SnGe5Si [P21] by r2SCAN meta-GGA -> volume 23.9 Å³ per atom